Computed values

r²SCAN molecular dynamics run on pristine Cu(111) after an uptake of 4.6 F atoms nm⁻², recoil ejection of CuF from the surface, kick along the outward normal to the group CuF as a whole with ligands that it shared with its neighbours, which has 9 Cu-Cu and 2 F-Cu bonds to the surface and whose Cu lies 1.45 Å below the highest atom, 0.66 nm² cell at 0 K, one trajectory after a recoil of 5.387 eV (remark: may be off, as the trajectory didn't conserve energy well) finished: kinetic energy of the CuF along the normal (at 15.4 fs) = 4.75 eV, kinetic energy of the CuF along the normal (at 30.9 fs) = 3.87 eV, kinetic energy of the CuF along the normal (at 50.48 fs) = 2.97 eV, kinetic energy of the CuF along the normal (at 70.04 fs) = 2.17 eV, kinetic energy of the CuF along the normal (at 92.92 fs) = 1.49 eV, kinetic energy of the CuF along the normal (at 122.34 fs) = 1.09 eV